Crystal & Space group & Functional & Remark & Result \\
\hline
monoclinic Zn$_{2}$HgGe$_{3}$As$_{6}$ & C2, monoclinic & HSEsol & - & electronic DOS in a window of about ±0.4 eV centered on the Fermi energy 0.050 states/eV per atom \\
CsInO2 & R-3m & PET-OMAD-S (machine-learned potential) & without LO-TO splitting & top zone-centre optical mode 442 cm-1 \\
tetragonal InGaB$_{2}$N$_{4}$ & I$\bar{4}$2m, tetragonal & TASK & - & effective mass of electrons 0.28 m₀ \\
orthorhombic Ca$_{2}$Co$_{2}$BSi & Immm, orthorhombic & r²SCAN & - & lattice parameter a 3.898 Å; b-axis lattice constant 6.015 Å; unit-cell parameter c 9.053 Å; density 3.707 g/cm3; mean NN distance 2.166 Å; minimum distance from B to its nearest neighbors 1.813 Å \\